{"formula": "pentatungsten trisilicide", "sg": "I4/mcm", "xc": "rev-vdW-DF2", "d_min(Si-Si) [Å]": 2.481, "shortest Si-W interatomic distance [Å]": 2.535, "d_min(W-W) [Å]": 2.481}
{"formula": "tungsten disilicide", "sg": "I4/mmm", "case": "C11b-type structure, fully relaxed shear deformation in the (001)[100] system", "xc": "r2SCAN", "remark": "past the first instability in r2SCAN", "smallest silicon–silicon separation at maximum stress between atoms that were neighbours at zero strain [Å]": 2.44, "length of the longest original Si–Si bond at the stress maximum [Å]": 2.98, "shortest W–Si bond length at peak stress among bonds present in the unstrained crystal [Å]": 2.49, "largest separation of initially neighbouring tungsten and silicon atoms at the highest stress reached [Å]": 2.80}